| formula | case | theory | remark | infrared intensity (per cell, field normal to the surface) [km/mol] |
|---|---|---|---|---|
| (101) surface of α-cristobalite SiO2 with 4.9 Q³ silanols/nm² | band of the bend of CH bonded to two O (the lower in wavenumber of 2 such; one mode per cell) at the reacting site after the step O-HfCl3* + HCOOH → O-HfCl2(O2CH)* + HCl (earlier: HfCl4 binds at O-H and loses Cl as HCl), computational cell 1.6 nm² in area | r²SCAN+rVV10 | not checked against measurements; the product may have lower forms | 0.0 |